First-principles data

| crystal | space group | system | method | remark | result |
|---|---|---|---|---|---|
| orthorhombic AlLiO6Sn2 | Pmm2 | - | GGA-PBEsol | - | formation energy -1.8 eV per atom |
| tetragonal CuIn2SbSe2 | I-4m2 | - | GGA-PBEsol | - | shear modulus (Hill average) 19.69 GPa; Young's modulus (Hill average) 52.64 GPa; elastic constant C11 89.16 GPa; elastic constant C12 30.63 GPa; elastic constant C13 45.34 GPa; elastic constant C33 64.74 GPa |
| Pt5Ni3 | Cmmm | - | GGA-PBEsol | - | formation energy -0.1 eV per atom |
| orthorhombic BrI5Ti2 | Amm2 | under biaxial strain of +1% in the (001) plane | rev-vdW-DF2 | - | density of states within about 0.2 eV of the Fermi level 0.700 states/eV per atom; energy relative to the unstrained cell 0.445 meV/atom; mean in-plane stress, positive in tension 0.364 GPa |
| Ti4NbW3Cu4 | Amm2 | - | r²SCAN | - | density of states within about 0.4 eV of the Fermi level 0.639 states/eV per atom; energy relative to the I4mm order 2.169 meV/atom |
| orthorhombic C4H6N2S2Pb | Pmmn | - | SevenNet-0+D3(BJ) (machine-learned potential) | without LO-TO splitting | highest zone-center phonon 3154 cm⁻¹ |
| ScNbBi | I4/mmm | - | PET-OMAD-S (machine-learned potential) | without LO-TO splitting | highest zone-center phonon 234 cm⁻¹ |
| NaLi2YP2 | P-3m1 | - | GGA-PBEsol | - | volume 17 Å³ per atom |
| tetragonal Sc3Zn4 | I4/mmm | - | HSE03 | - | density of states within about 0.2 eV of the Fermi level 0.594 states/eV per atom |
| monoclinic Co4Hf3Ir4Rh | P2/m | using the Ti3RhCo4Ir4 cell parameters | HSE | - | calculated band gap 0.0 eV |
| hexagonal ReS8W3 | P-6m2 | under biaxial strain of +1.5% in the (0001) plane | r2SCAN+D3(BJ) | - | lattice constant a 3.227 Å; lattice constant c 24.43 Å; density 7.492 g/cm³; mean distance to the nearest neighbour 2.409 Å; shortest distance from S to its first shell of neighbours 2.379 Å; longest distance from S to its first shell of neighbours 2.419 Å |
| tetragonal CoHf2In | P4/mmm | FM spin arrangement | PBEsol+SOC | - | calculated band gap 0.0 eV |
| tetragonal H2N2TiZr | P4mm | - | r²SCAN | - | volume 11 Å³ per atom |
| trigonal Al2Mo4Nb3 | P-3m1 | ε = -4.5% along [1-100], all other strain components zero | HSE | - | calculated band gap 0.0 eV |
| tetragonal HfO8Ta3 | I4/mmm | - | r²SCAN | - | volume 10 Å³ per atom |
| tetragonal Cu2Se4SnSr | I-42m | - | HSE | - | calculated band gap 1.2 eV |